Calculations on Mg₂CdZnSe₄ (I-4) with r2SCAN yield a formation energy from the elements of -1.13 eV atom⁻¹.
With r2SCAN, of the electrons alone, at long wavelengths, we obtain for low-temperature La₂WO₆ a birefringence Δn of 0.009 and a refractive index of 2.171.
Calculations on Sr2CdWO6 (P21/c) with r2SCAN with the gap of HSE06, with independent particles yield a largest principal value of the long-wavelength refractive index n_∞ of 2.06 and an E_0 (Wemple-DiDomenico model) of 8.3 eV.
With r2SCAN, we obtain for the (023) face of YAl₇N₈ (Cm) a surface energy of 1.84 J m⁻².
With r2SCAN+U+rVV10, we obtain for CaNiF₆ (R-3) a bulk modulus B_0 of 38 GPa.
Calculations on Cu₂ZnSiTe₂S₂ (C2) with HSE06 yield a calculated direct band gap of 1.63 eV.
With Boltzmann equation in PET-MAD, on a structure that the potential relaxed and DFT didn't, with Cd's mass set to 65.4, we obtain for CdZn4Te5 (I-4) (temperature: 300, mass of: Cd, mass: 65.4) a direction-averaged lattice thermal conductivity κ_lat at 300 K from the phonon BTE with a machine learning potential and one element's atomic mass altered of 15.76 W/m·K, a largest principal value of the MLIP-BTE lattice thermal conductivity tensor at 300 K after mass substitution on one element of 16.21 W/m·K, a smallest principal value of the MLIP-based BTE lattice thermal conductivity tensor at 300 K with the mass of one element artificially altered of 14.85 W/m·K, a MLIP-BTE phonon thermal conductivity anisotropy factor (highest/lowest direction) at 300 K with one element's atomic mass modified of 1.09, a directionally averaged lattice thermal conductivity of the isotopically pure crystal at 300 K from the Boltzmann transport equation using a machine-learned interatomic potential, with a modified mass for one element of 16.23 W/m·K and a phonon ⟨Γ/ω⟩ at 300 K (MLIP, BTE, modified mass for one element) of 1.05 %.
Calculations on Ti₂Ni (Fd-3m) with r2SCAN (remark: the magnetic order is undecided) yield a magnetic moment of 0.09 Bohr magnetons per atom.